Within GGA-PBEsol, a lithium atom occupying a sodium lattice site (LiNa) in sodium lanthanum oxide in R-3m, no. 166 (1 in 7) is found to have a substitutional energy of -0.09 eV.

Within SCAN, Co substituting for Al in MgInAlO4 in Imma (1 in 4) (remark: doubtful: it includes the strain energy of another functional's geometry) is found to have a substitutional energy of 4.72 eV.

A zinc atom occupying an aluminum lattice site (ZnAl) (next to 8 Al and 4 Ti) in intermetallic TiGaAl in I-4m2, no. 119 (1 in 8) was studied in GGA-PBE, where its substitutional energy equals 0.18 eV.

Within GGA-PBE, a selenium atom occupying a bromine lattice site (SeBr) in a sheet of BrLiO4 (1 in 4) (remark: doubtful: it includes the strain energy of another functional's geometry) is found to have a substitutional energy of -2.97 eV.